DFT-r2SCAN predicts that crystalline AlRe on amorphous HfO2 with 2 O/nm² between them (remark: a learned potential made the glass) has a work function of the parted electrode of 4.460 eV and a unrelaxed work of separation of 2.469 J/m².